According to CCSD(T)//PBE0-D3(BJ), the gas-phase reaction SiH3N(C(CH3)(NCH(CH3)2))(CH(CH3)2) → CH3CH(CH3)NC(CH3)NC(CH3)CH3 + SiH4 (remark: not checked against measurements) has an enthalpy change for the reaction at 298 K of 127.9 kJ/mol.

At the ωB97M(2)//PBE0-D3(BJ) level, the gas-phase reaction Pd(acac)2 + H2 → PdH(acac) + Hacac (acac: acetylacetonato) (remark: not checked against measurements) shows a ΔH(298 K) of reaction of 158.7 kJ/mol.

According to ωB97M-V//PBE0-D3(BJ), the gas-phase reaction SiH3(NMe2) + H2O → SiH2(NMe2)(OH) + H2 has a ΔH(298 K) of reaction of -96.4 kJ/mol, a Gibbs free energy change of the reaction at 298 K and 1 bar of -88 kJ/mol, a Gibbs free energy change of the reaction at 500 K and 1 bar of -82 kJ/mol and a Gibbs free energy change of the reaction at 700 K and 1 bar of -78 kJ/mol.

At the PBE0-D3(BJ)//ωB97X-D3(BJ) level, the vapor-phase conversion of NbF5 and Al(CH3)2Cl into NbClF4 and Al(CH3)2F by exchange of ligands (remark: not checked against measurements) shows a molar reaction enthalpy ΔrH at T = 298 K of 6.2 kJ/mol.